First-principles data

orthorhombic ZnHgBe2SeTe3 [Pmm2] | DFT (r2SCAN) | G_VRH 28.17 GPa | VRH-averaged elastic modulus E 72.15 GPa | Poisson's ratio (Hill) 0.281 | speed of sound (longitudinal, polycrystalline) 3.904 km/s | isotropic aggregate V_S 2.155 km/s
MnFeNi6 [P4/mmm] | MEAM (force field) | G_VRH 82.12 GPa | VRH-averaged elastic modulus E 213.9 GPa | c11 259.6 GPa | c12 140.5 GPa | c13 140.6 GPa | c33 261.2 GPa